Simulation summary

Formula, Space group, System, Method, Remark, Result
NaAlP2Se3S3, No. 1, -, optB88-vdW, -, harmonic average of the effective mass of holes over crystal directions 1.120 m0
SnSeS4, P2/m, -, r²SCAN, -, theoretical minimum direct band gap 1.653 eV
Hf2ZnGa, No. 225, -, GGA-PBEsol, doubtful: the cell is unstable against strain in DFT, C11 97.26 GPa; C12 138.3 GPa; C44 62.68 GPa
WMoTaC3, P-6, -, r²SCAN, -, lowest ω_opt(Γ) (< 0 if imaginary) 153.0 cm-1
ordered HgS0.25Se0.75, No. 166, -, GGA-PBEsol, -, mass per unit volume 10.05 g/cm3; nearest-neighbor distance averaged over all atoms 2.795 Å; a 3.968 Å; c lattice constant 38.96 Å; average distance from the Hg site to its 6 nearest neighbors 2.808 Å
LaNiPdAs2, I-4m2, +1.5% biaxial strain in the (110) plane, rMS-RPBEl, -, theoretical VBM–CBM gap 0.00 eV
GaAlS3, No. 9, uniaxial [001] strain of +1%, SOGGA11-X, -, theoretical minimum direct band gap 5.256 eV
Sr2Cu, No. 140, keeping the Sr2Au lattice, OFR2, -, DOS within ~0.2 eV of EF 0.840 states/eV per atom
Ti3Se5S, No. 157, -, HSE06+D3(BJ), -, formation energy -1.33 eV/atom
ZnGa2SiAs3P, No. 8, -, HSE06, -, average distance from As to its 4 nearest neighbors 2.434 Å; average distance from P to its 4 nearest neighbors 2.356 Å
HfGeSi2O8, No. 71, -, HSE06, -, formation energy -2.62 eV/atom
AlB3N3P, R3m, -, HSE12s, -, DOS within ~0.2 eV of EF 0.041 states/eV per atom
ZrPtNi4, No. 216, at p = 7.5 GPa, HSE03, -, lowest ω_opt(Γ) (< 0 if imaginary) 135.8 cm-1
ZnSnF6, R-3, -, vdW-DF-cx, -, theoretical minimum direct band gap 3.896 eV
A15 triniobium tin, -, "+1.6% [001] uniaxial strain, lateral dimensions fixed", r²SCAN, -, "DOS within ~0.2 eV of EF 1.281 states/eV per atom; E_strained − E_unstrained 1.640 meV atom⁻¹; σ (uniaxial, tension positive) 2.899 GPa"
LaMg2As2, C2/m, -, optPBE-vdW, -, volume 24.5 Å^3/atom
CsKPdGe2, No. 187, (10-10) in-plane biaxial strain of +2%, GGA-PBEsol, -, theoretical VBM–CBM gap 0.35 eV
KSrNb2O6, P4/mmm, -, GGA-PBEsol, -, formation energy -2.81 eV/atom
YNiSi, P4/nmm, -, GGA-PBEsol, -, theoretical VBM–CBM gap 0.00 eV
LiCu3, Pm-3m, +1.2% shear strain between [110] and [001], HSE06, -, lowest ω_opt(Γ) (< 0 if imaginary) 158.0 cm-1
In2CdF4, No. 139, -, vdW-DF-cx, -, lowest ω_opt(Γ) (< 0 if imaginary) 60.91 cm-1
NbRh2Al, P4/mmm, -, r²SCAN, -, mass per unit volume 9.364 g/cm3; nearest-neighbor distance averaged over all atoms 2.625 Å; a 2.884 Å; c lattice constant 6.946 Å; average distance from the Nb site to its 12 nearest neighbors 2.824 Å
Pb4CGe3, Amm2, -, MS1, doubtful: it includes the strain energy of another functional's geometry, formation energy 0.47 eV/atom
La2CuZnN, P4/mmm, -, PET-OMat-S (machine-learned potential), -, Voigt–Reuss–Hill shear modulus 36.70 GPa; Hill-averaged Young's modulus 94.72 GPa; C11 132.6 GPa; C12 37.36 GPa; C13 52.72 GPa; C33 128.0 GPa
Pd3In, No. 221, uniaxial [110] strain of +1.6%, HSEsol, -, volume 15.5 Å^3/atom
Cd3Hg2S4Te, Imm2, -, r²SCAN, without LO-TO splitting, highest phonon wavenumber at q = 0 (without LO–TO splitting) 268 cm-1
Ni3InSn2, No. 191, -, HSE06, -, compression modulus 123 GPa
HfTiFe4, F-43m, -, SevenNet-0 (machine-learned potential), -, compression modulus 153 GPa
TiPdAuIn, No. 216, -, PET-OMat-S (machine-learned potential), -, lowest ω_opt(Γ) (< 0 if imaginary) 80.49 cm-1
Ag3TiF7, No. 160, -, r²SCAN, -, volume 13.2 Å^3/atom
ordered Ga0.25Al0.75N, No. 215, (111) in-plane biaxial strain of +1.5%, GGA-PBEsol, -, E_strained − E_unstrained 6.638 meV atom⁻¹; mean in-plane normal stress in the tension-positive convention 6.766 GPa
GaAl4N2As3, No. 160, (0001) in-plane biaxial strain of +0.75%, r2SCAN+SOC, -, volume 17.7 Å^3/atom